Computed values

A sheet of Sn3ZnO4 in I4mm, no. 107 (layer count 2) was studied in r²SCAN+D3(BJ)-ATM (remark: doubtful), where its ionization energy equals 5.38 eV.
cubic perovskite SnPbO3 was studied in MACE-MPA-0 (machine-learned potential), where its shear modulus (Hill average) equals 76.26 GPa, its Young's modulus (Hill average) equals 195.3 GPa, its elastic constant C11 equals 258.1 GPa, its elastic constant C12 equals 93.30 GPa and its elastic constant C44 equals 72.41 GPa.
A sheet of WSSe in P-3m1, no. 164 (layer count 3) was studied in PBE+D3(BJ) (remark: doubtful), where its ionization energy equals 4.46 eV.
Within HSE06 hybrid DFT, a sheet of TiHfS4 in P2/m, no. 10 (layer count 3) is found to have an electron affinity of 5.49 eV.